Simulation summary

Sc4N2Se3 (space group #12), Ge_N, substituted fraction x = 1/6 by hybrid DFT (HSE06) -> calculated HOMO-LUMO gap 0.665 eV, net spin magnetization integrated over the cell 1 μ_B, largest local spin magnetic moment μ_spin 0.295 μ_B
NbTe4 (space group #15), Co_Nb, substituted fraction x = 1/6 by DFT (PBEsol) (remark: doubtful: the moment doesn't fit the electron count, so bands are partly filled on this k-mesh) -> calculated HOMO-LUMO gap 0.000 eV
Al5InSb6 (space group #6), Pb_Al (site 3 of 5), substituted fraction x = 1/10 by SOGGA11 -> calculated HOMO-LUMO gap 0.000 eV
SrAl4O7 (space group C2/c), Na substituting for Al (site 1 of 2), 1 in 8 by DD-r2SCANH -> calculated HOMO-LUMO gap 5.010 eV, net spin magnetization integrated over the cell 2 μ_B, largest local spin magnetic moment μ_spin 0.781 μ_B
LaCrS3 (space group Pnma), Sb substituting for S (next to 2 Cr), 1 in 24 by DFT (r2SCAN) -> calculated HOMO-LUMO gap 0.000 eV
Zn2Cd5Se3Te4 (space group #160), I_Se (site 2 of 3), substituted fraction x = 1/9 by hybrid DFT (HSE06) -> calculated HOMO-LUMO gap 0.000 eV
Cu2CdGeTe4 (space group I-42m), Bi substituting for Cd, 1 in 4 by DFT-LDA -> calculated HOMO-LUMO gap 0.000 eV
Ag2BeSiS4 (space group #82), Sb_Si, substituted fraction x = 1/5 by HISS -> calculated HOMO-LUMO gap 0.958 eV, net spin magnetization integrated over the cell 1 μ_B, largest local spin magnetic moment μ_spin 0.140 μ_B
chalcopyrite GaCuSe2 by DFT-LDA -> calculated HOMO-LUMO gap 0.055 eV
sillimanite (Al2SiO5), C_O (next to 1 Al and 1 Si), substituted fraction x = 1/20 by DFT-LDA -> calculated HOMO-LUMO gap 1.010 eV
Al2Ru (space group #139), Hg_Al, dopant: Hg, 5.56% by PBEsol+SOC -> calculated HOMO-LUMO gap 0.000 eV
GaIn3Se2S2 (space group #156), neutral V_In (site 2 of 6), 48-atom supercell by DFT-LDA (remark: doubtful: the moment doesn't fit the electron count, so bands are partly filled on this k-mesh) -> calculated HOMO-LUMO gap 0.000 eV
V2CaO6 (space group #12), Pb_V, substituted fraction x = 1/6 by hybrid DFT (HSE06) -> calculated HOMO-LUMO gap 2.758 eV, net spin magnetization integrated over the cell 1 μ_B, largest local spin magnetic moment μ_spin 0.902 μ_B
rock-salt AgCl (space group #225), Pt_Ag, substituted fraction x = 1/16 by hybrid DFT (HSE06) -> calculated HOMO-LUMO gap 0.931 eV, net spin magnetization integrated over the cell 0.999 μ_B, largest local spin magnetic moment μ_spin 0.713 μ_B
PtN2 (space group Pa-3), V substituting for Pt, 1 in 8 by r2SCAN-L (remark: doubtful: the moment doesn't fit the electron count, so bands are partly filled on this k-mesh) -> calculated HOMO-LUMO gap 0.000 eV
Ga5Al3As6Sb2 (space group Pm), neutral Ga-on-Sb antisite (next to 1 Al and 3 Ga), 32-atom cell by DFT (PBEsol) -> calculated HOMO-LUMO gap 0.000 eV
ordered NbAs0.5P0.5 (space group #5), Zr_Nb (site 3 of 5), substituted fraction x = 1/16 by vdW-DF (remark: doubtful) -> calculated HOMO-LUMO gap 0.000 eV
Mo3Te4 (space group #148) by DFT-LDA (remark: doubtful) -> calculated HOMO-LUMO gap 0.000 eV
TlKRb2Br4 (space group #10), Te_Br (next to 2 K, 3 Rb and 1 Tl), substituted fraction x = 1/16 by LC-ωPBE -> calculated HOMO-LUMO gap 6.430 eV, net spin magnetization integrated over the cell 1 μ_B, largest local spin magnetic moment μ_spin 0.546 μ_B
ZnCd5S4Te2 (space group #156), P_Te (site 2 of 2), substituted fraction x = 1/8 by r2SCAN+rVV10 (remark: doubtful: the moment doesn't fit the electron count, so bands are partly filled on this k-mesh) -> calculated HOMO-LUMO gap 0.000 eV
AlIn3As2Sb2 (space group #8) by PBEsol+D3(BJ) -> calculated HOMO-LUMO gap 0.122 eV
demicheleite-(Cl) (BiSCl), Ge_Bi, substituted fraction x = 1/8 by N12-SX -> calculated HOMO-LUMO gap 1.327 eV, net spin magnetization integrated over the cell 1 μ_B, largest local spin magnetic moment μ_spin 0.313 μ_B
NbTa2K3O9 (space group #65), neutral V_Ta, 30-atom supercell by DD-RSH-CAM -> calculated HOMO-LUMO gap 1.584 eV, net spin magnetization integrated over the cell 5 μ_B, largest local spin magnetic moment μ_spin 1.264 μ_B
Ga3InAs2Sb2 (space group #35) by DFT (r2SCAN) -> calculated HOMO-LUMO gap 0.000 eV